## ThP₂ (Pnma, No. 62)
r²SCAN results
calculated bandgap energy: 0.0 eV

## ThOBr (R-3m)
r2SCAN+rVV10 results
calculated bandgap energy: 1.0 eV

## GdTi₀.₃₇₅Sc₀.₆₂₅O₃ (Pnma, No. 62), randomly mixed alloy
HSE results
calculated bandgap energy: 2.4 eV

## RbH₂SBr (Pmma, No. 51)
r2SCAN+rVV10 results
calculated bandgap energy: 4.6 eV

## Ba₃Nb₀.₅As₁.₅O₈ (R3̄m, No. 166), randomly mixed alloy
HSE results
calculated bandgap energy: 6.3 eV

## InGeS₃ (P3̄1m, No. 162)
r2SCAN+rVV10 results
calculated bandgap energy: 1.4 eV

## InScO3 (Ia-3), random alloy
HSE results
calculated bandgap energy: 4.2 eV

## MgTi₀.₅Ge₀.₅O₃ (R3̄, No. 148), randomly mixed alloy
HSE results
calculated bandgap energy: 5.3 eV

## MgW₀.₂₅Mo₀.₇₅O₄ (P2/c, No. 13), randomly mixed alloy
HSE results
calculated bandgap energy: 4.1 eV

## Y₁.₇₉₂La₀.₂₀₈O₃ (Ia3̄, No. 206), randomly mixed alloy
HSE results
calculated bandgap energy: 5.5 eV

## Cu₂V₀.₅As₁.₅O₇ (C2/c, No. 15), randomly mixed alloy
HSE results
calculated bandgap energy: 3.7 eV

## InP₀.₂₄₄Sb₀.₇₅₆ (F4̄3m, No. 216), randomly mixed alloy
HSE results
calculated bandgap energy: 0.4 eV